DFT results

At the PET-OMat-S+D3(BJ) (machine-learned potential) level, AlGaS2Se (space group #36) (biaxial ε_∥ = +1.6%, (010) plane) shows a volume of 20.9 Å³ per atom.

At the DFT-PBEsol level, V11Co (space group #71) (-1.2% [001] uniaxial strain) shows a volume of 12.6 Å³ per atom.

At the DFT-PBEsol level, LiAg3C4N4S4 (space group #1) shows a volume of 17.3 Å³ per atom.

According to DFT-PBEsol, Zr2BiSb3 (space group #42) has a volume of 24.1 Å³ per atom.

At the SevenNet-0 (machine-learned potential) level, CdHfPd2 (space group #225) shows a volume of 17.8 Å³ per atom.

At the HISS level, Ru11Si5 (space group Pm-3m) (remark: doubtful: the cell isn't fully relaxed) shows a volume of 13.1 Å³ per atom.

At the PET-MAD-S 1.6+D3(BJ) (machine-learned potential) level, CIN (space group P4/nmm) shows a volume of 26.8 Å³ per atom.

According to PET-OMat-S (machine-learned potential), Cd5Hg3S7Te (space group #8) has a volume of 27.6 Å³ per atom.